First-principles data

Task: estimate the SevenNet-0 (machine-learned potential) result for Ga3NAsSb (space group Imm2) (remark: without LO-TO splitting).
Answer: highest-frequency Γ mode without LO–TO splitting 310 cm⁻¹

Q: What does r2SCAN give for a neutral S vacancy (4-fold site) in a sheet of Sn2S3 (30-atom cell)?
A: The conduction band minimum below the vacuum level is 4.69 eV.

Task: estimate the MS1 result for neutral Sn on the Ta site in TaFe2Sn (space group Fm-3m) (simulation box of 32 atoms) (remark: not the ground state; doubtful: the cells may be in different spin or electronic states, so their differences needn't come from the stated change).
Answer: DOS within ~0.4 eV of EF 0.727 states/eV per atom, spin polarization P close to the Fermi level -24.08 %, cell spin magnetic moment 21.22 Bohr magnetons and largest on-site spin moment 1.800 Bohr magnetons

Task: estimate the PBEsol result for S substituting for O (site 12 of 13) in Ta3V3O13 (space group Cm) (1 in 26) (remark: doubtful: it relaxed to a cell whose proportions differ from the given one's by over 8%).
Answer: cell spin magnetic moment 8 Bohr magnetons and largest on-site spin moment 1.165 Bohr magnetons

Task: estimate the PBEsol result for the neutral Hf vacancy in HfTa3C2 (space group P6_3/mmc) (48-atom supercell, referenced to the pure elements).
Answer: defect formation enthalpy ΔHf 2.97 eV

Q: What does r2SCAN give for a neutral H interstitial defect in YbMgGe (space group Pnma) (24-atom supercell, referenced to the pure elements) (remark: doubtful)?
A: The defect formation enthalpy ΔHf is -0.33 eV.

Q: What does r2SCAN give for a (001)-oriented Ta5Nb2 surface (space group I4/mmm) (thickness t = 11.5 Å)?
A: The DOS within ~0.2 eV of EF is 1.043 states/eV per atom.

Task: estimate the HSEsol result for ScInAl2N4 (space group P3m1).
Answer: calculated largest gap near EF 2.804 eV and calculated E_gap (HOMO-LUMO) 2.804 eV